* C in Fd-3m, electrons: HSE06 + spin-orbit coupling thermopower S with 1e+18 carriers/cm³ at 300 K -553 μV K⁻¹, thermopower S with 1e+19 carriers/cm³ at 300 K -356 μV K⁻¹, thermopower S with 1e+20 carriers/cm³ at 300 K -170 μV K⁻¹, thermopower S with 1e+21 carriers/cm³ at 300 K -47 μV K⁻¹
* TlIO₄ in I4₁/a, conduction electrons: HSE06 + spin-orbit coupling thermopower S with 1e+18 carriers/cm³ at 300 K -570 μV K⁻¹, thermopower S with 1e+19 carriers/cm³ at 300 K -373 μV K⁻¹, thermopower S with 1e+20 carriers/cm³ at 300 K -186 μV K⁻¹, thermopower S with 1e+21 carriers/cm³ at 300 K -57 μV K⁻¹
* HfSe2 in R-3m, electrons: r²SCAN + spin-orbit coupling (remark: The undoped crystal's own electrons and holes change the coefficient by 10 μV/K or more up to 10¹⁸ per cm³ at 600 K and up to 10¹⁹ at 900 K, and the second set's often at heavier doping and lower temperature too. Those values hang on the gap, and on giving electrons and holes the same relaxation time. r2SCAN usually makes a gap too narrow. HSE06 gives these bands a gap of 0.83 eV) thermopower S with 1e+18 carriers/cm³ at 300 K -536 μV K⁻¹, thermopower S with 1e+19 carriers/cm³ at 300 K -340 μV K⁻¹, thermopower S with 1e+20 carriers/cm³ at 300 K -157 μV K⁻¹, thermopower S with 1e+21 carriers/cm³ at 300 K -45 μV K⁻¹
* CaGa2P2 in P63/mmc, electrons: HSE06 + spin-orbit coupling thermopower S with 1e+18 carriers/cm³ at 300 K -548 μV K⁻¹, thermopower S with 1e+19 carriers/cm³ at 300 K -351 μV K⁻¹, thermopower S with 1e+20 carriers/cm³ at 300 K -167 μV K⁻¹, thermopower S with 1e+21 carriers/cm³ at 300 K -41 μV K⁻¹
* In₂Ba₃O₅Se in P4/mmm, conduction electrons: HSE06 + spin-orbit coupling thermopower S with 1e+18 carriers/cm³ at 300 K -307 μV K⁻¹, thermopower S with 1e+19 carriers/cm³ at 300 K -131 μV K⁻¹, thermopower S with 1e+20 carriers/cm³ at 300 K -35 μV K⁻¹
* C₅H₁₂CuIN₂S in P-1, p-type conduction: r²SCAN + spin-orbit coupling (remark: The holes are so heavy that they may hop rather than move in bands, which the calculation assumes) thermopower S with 1e+18 carriers/cm³ at 300 K 683 μV K⁻¹, thermopower S with 1e+19 carriers/cm³ at 300 K 484 μV K⁻¹, thermopower S with 1e+20 carriers/cm³ at 300 K 290 μV K⁻¹, thermopower S with 1e+21 carriers/cm³ at 300 K 125 μV K⁻¹
* InAgTeSe in I2₁2₁2₁, conduction electrons: HSE06 + spin-orbit coupling thermopower S with 1e+18 carriers/cm³ at 300 K -194 μV K⁻¹, thermopower S with 1e+19 carriers/cm³ at 300 K -64 μV K⁻¹
* LuScO3 in P63/mmc, electrons: r²SCAN + spin-orbit coupling thermopower S with 1e+18 carriers/cm³ at 300 K -629 μV K⁻¹, thermopower S with 1e+19 carriers/cm³ at 300 K -430 μV K⁻¹, thermopower S with 1e+20 carriers/cm³ at 300 K -233 μV K⁻¹, thermopower S with 1e+21 carriers/cm³ at 300 K -58 μV K⁻¹
* AlInZn₃O₆ in R3m, p-type conduction: r²SCAN + spin-orbit coupling thermopower S with 1e+18 carriers/cm³ at 300 K 628 μV K⁻¹, thermopower S with 1e+19 carriers/cm³ at 300 K 430 μV K⁻¹, thermopower S with 1e+20 carriers/cm³ at 300 K 238 μV K⁻¹, thermopower S with 1e+21 carriers/cm³ at 300 K 61 μV K⁻¹
* Mg₃Sr₄F₁₄ in P-62m, conduction electrons: HSE06 + spin-orbit coupling thermopower S with 1e+18 carriers/cm³ at 300 K -412 μV K⁻¹, thermopower S with 1e+19 carriers/cm³ at 300 K -220 μV K⁻¹, thermopower S with 1e+20 carriers/cm³ at 300 K -72 μV K⁻¹
* ordered CdTe₀.₅Se₀.₅ in R3m, conduction electrons: HSE06 + spin-orbit coupling thermopower S with 1e+18 carriers/cm³ at 300 K -212 μV K⁻¹, thermopower S with 1e+19 carriers/cm³ at 300 K -72 μV K⁻¹
* CdIn4Sb4Se in R3m, electrons: r²SCAN + spin-orbit coupling (remark: The undoped crystal's own electrons and holes change the coefficient by 10 μV/K or more up to 10¹⁸ per cm³ at 300 K, up to 10¹⁸ at 600 K and up to 10¹⁹ at 900 K, and the second set's often at heavier doping and lower temperature too. Those values hang on the gap, and on giving electrons and holes the same relaxation time. r2SCAN can close a real gap. HSE06 gives these bands a gap of 0.09 eV) thermopower S with 1e+18 carriers/cm³ at 300 K -77 μV K⁻¹, thermopower S with 1e+19 carriers/cm³ at 300 K -44 μV K⁻¹